[DFT (r2SCAN)] Se₅Si₂Tl₂ (Cmcm): energy of formation = -0.56 eV per atom
[the study of a defect (r2SCAN, against HSE06's band edges)] AlLaO₃ (I4/mcm), O vacancy: mid-gap formation energy of an O vacancy at the oxygen-poor limit = -1.36 eV
[DFT (r2SCAN)] Mg₃Si₂Y₄ (P2/m): shear modulus = 35 GPa, Young's modulus = 85 GPa
[DFT (r2SCAN)] fcc Fe (Fm3̄m): energy of formation = 0.10 eV per atom
[DFT (r2SCAN)] AlCs₂GaSSe₃ (C2/c): energy of formation = -1.29 eV per atom
[DFT (r2SCAN)] Co₂FeNi₂ (Cmmm): bulk modulus = 209 GPa
[DFT (r2SCAN)] AsCsGeRh₄Si (P4/nmm): bulk modulus = 62 GPa
[the study of a defect in DD-RSH-CAM (with r2SCAN's lattice and size correction)] Cu₄S₄Ti (I4̄2m), substitutional P on the S site: defect's donor level by DD-RSH-CAM, below the conduction-band bottom = 2.43 eV, defect's acceptor level by DD-RSH-CAM, above the valence-band top = 0.90 eV, defect's deepest level by DD-RSH-CAM, from the nearer band edge = 0.90 eV
[DFT (r2SCAN)] N₄ThZr₂ (Cmcm), (130) facet: ionization potential = 3.42 eV
[DFT (r2SCAN)] VW4Ge3 (I4/mcm), (110) surface: work function = 4.73 eV
[DFT (r2SCAN)] Fe2NiPd (Pmma): volume = 12.4 Å³ per atom
[DFT (r2SCAN)] Fe₂GeNb₂Si (Pmc2₁): density = 7.70 g/cm³, energy above competing phases = 6 meV/atom, cohesive energy = 5.58 eV/atom, states at Fermi level = 0.51 per eV per atom
[hybrid DFT (HSE06)] Gd7LuSi6O24 (R3): energy of formation = -3.31 eV per atom
[DFT (r2SCAN)] AgZnTe2 (I-42d): volume = 29.7 Å³ per atom
[DFT (r2SCAN)] N₂O₃Si₃ (Cc), (310) facet (remark: may be polar): surface energy = 2.29 J/m²
[DFT (r2SCAN)] LaPd3Si2 (P6/mmm): energy of formation = -0.76 eV per atom
[DFT-PBEsol] MoSi2-type Ni₂Ta: shear modulus = 85 GPa, Young's modulus = 228 GPa
[HSEsol] GdZr6WO16 (I422): largest atomic moment = 6.88 μB, magnetisation = 0.00 T, lead of parallel spins over the best other order = -2 meV per magnetic atom
[r2SCAN+rVV10] ordered Ba₀.₂Sr₀.₈O (R3̄m): shear modulus = 50 GPa, Young's modulus = 126 GPa
[vdW-DF3-opt2] BaH₃KN₂ (P2₁/m): energy of formation = -0.51 eV per atom
[DFT (r2SCAN)] AlO₄Sb (P4̄2₁m), (110) facet: surface energy = 1.38 J/m²
[the study of doping limits (r2SCAN, against HSE06's band edges)] In3AlO6 (Ia-3): p-type doping limit above the valence-band top = 0.85 eV
[DD-r2SCANH with spin-orbit coupling] InP6N11 (C2/m): excess of the least direct gap over the band gap by DD-r2SCANH = 0.24 eV
[DFT (r2SCAN)] NaSc(CO3)2 (R-3): shear modulus = 35 GPa, Young's modulus = 88 GPa